DFT results

LDA gives a CuInP2S6-type monolayer of CuInP2Se6 (in a form with no polar shift, on the polar form's lattice) (remark: not checked against measurements) an energy relative to the polar phase of 50.81 meV per 10-atom cell.

LAK on r2SCAN geometries predicts that an amorphous multicomponent oxide with In, Ga and Zn cations in a mole ratio of 5:1:6 (defects: none) (remark: such values missed their lab check; a learned potential made the glass) has a mean size of the quadrupole coupling C_Q of ⁶⁷Zn (highest of 4 quenched samples) of 21.0 MHz, a scatter (1σ) of the mean size of the quadrupole coupling C_Q of ⁶⁷Zn (over 4 quenched samples) of 0.2 MHz, a mean size of the quadrupole coupling C_Q of ⁷¹Ga (mean over 4 quenched samples) of 17.7 MHz, a mean size of the quadrupole coupling C_Q of ⁷¹Ga (lowest of 4 quenched samples) of 16.0 MHz, a mean size of the quadrupole coupling C_Q of ⁷¹Ga (highest of 4 quenched samples) of 18.6 MHz and a scatter (1σ) of the mean size of the quadrupole coupling C_Q of ⁷¹Ga (over 4 quenched samples) of 1.2 MHz.

HSE06 on r2SCAN geometries gives an O atom (bonded to 1 In, 1 Ga and 2 Zn at 1.90 to 2.24 Å) in amorphous In-Ga-Zn oxide (In:Ga:Zn = 5:1:3) (defect-free, quenched sample 4) (remark: such values missed their lab check; a learned potential made the glass) a ¹⁷O QCC (C_Q) of 2.61 MHz.

r2SCAN+rVV10 gives a 5-atom Cu cluster on α-cristobalite SiO2(101) with 4.9 Cl per nm² (lowest heaped or upright form) a minimum Cu–Cu distance within the cluster of 2.28 Å, a nearest-neighbour distance to surface Cl of 2.26 Å, a net Bader charge of the cluster of 0.02 e, a Hirshfeld net spin population N↑ − N↓ of the cluster of 0.8 μ_B and a cluster–substrate binding energy excluding the relaxation of the detached cluster (positive = bound) of 1.54 eV.

r2SCAN+rVV10 gives CH4 on the bare iridium (111) surface (non-dissociative adsorption, θ = 0.98 nm⁻²) (remark: this method missed its lab check) an adsorption energy (negative if bound) of -0.19 eV.

r²SCAN gives an O atom (bonded to 1 Ga and 2 Zn; 2.15 Å from the defect) at an O vacancy holding two H (charge +2; as one H on metal and a hydroxyl; the missing O was bonded to 2 In, 1 Ga and 1 Zn; nearest metals Ga at 1.9 Å, Zn at 2.1 Å, In at 2.3 Å, In at 2.5 Å and Zn at 3.3 Å) in melt-quenched amorphous InGaZnO4 (quench rate 3 K/ps) (remark: such values missed their lab check; a learned potential made the glass) a ¹⁷O QCC (C_Q) of 4.87 MHz and an EFG asymmetry parameter η of 0.33.

PBEsol at r2SCAN's lattice gives a Ba–N defect pair (Ba_Hf–N_O) in m-HfO2 (charge -1, at a 3-fold site of O, C1 symmetry, local vibrational mode: the only one, mainly a stretch of O-N) (remark: its lab check passed, but had no case like this) a ν_harm of 895 cm^-1.

CCSD(T)//ωB97X-D3(BJ) predicts that the gas-phase dissociative electron attachment e⁻ + InHEt → InH⁻ + C2H5 (remark: not checked against measurements) has a 0 K thermochemical threshold energy of 0.58 eV.

RPBE//r2SCAN+rVV10 gives the reaction Zr* + F* + C2H6(g) → Zr(C2H5)* + HF(g) at a top Zr atom (originally bonded to 6 F) on (100) surface of β-ZrF4 (1.54 nm² supercell) (remark: not checked against measurements) a ΔE of ligand uptake of 2.57 eV.

HSE06 predicts that interstitial H near the interface of Si4O5N2 on Si(001) (0.9 Å into the Si from interface 2, bonded to 1 N at charge +1, bonded to 1 Si at charge -1) (remark: one site in one model) has an integrated spin density in charge state +1 of 0.00 μ_B, a nearest-neighbor distance of the H atom, to N, charge state +1 of 1.046 Å and an intrinsic atomic orbital (IAO) partial charge of H in charge state +1 of 0.32 e.

ωB97X-D3(BJ) gives the transition state of the gas-phase reaction H2O + Si(OH)3(Si(OH)3) → SiH(OH)3 + Si(OH)4 (singlet path; second reactant: a molecular model of an oxygen vacancy, which is an Si-Si bond; surface modeled: silica) a length of the breaking H–O bond of 1.00 Å, a Mayer bond index of the breaking H···O bond of 0.80, a breaking Si–Si bond length of 2.80 Å, a breaking Si···Si Mayer bond order of 0.61, a bond-forming H···Si distance of 2.33 Å and a Mayer bond order of the developing hydrogen–silicon bond of 0.19.

r2SCAN ΔSCF predicts that an Al atom (bonded to 4 O at 1.80 to 1.96 Å and 2 Mo at 2.70 to 2.78 Å; 1.6 Å from the defect's centre; 2.4 Å into the amorphous Al2O3 from the electrode's outer plane) at an O vacancy (1.2 Å outside the electrode's outer plane) in a stack of amorphous Al2O3 sandwiched between Mo(110) electrodes with 6.2 additional O atoms/nm² (remark: atoms' shifts narrowly missed their lab check; one small model of the interface; the stack has a lower, rebuilt form; the frozen core made Al's shifts 12% off in test molecules) has a ΔBE (Al 2p, same atom, with defect minus without) of -0.75 eV.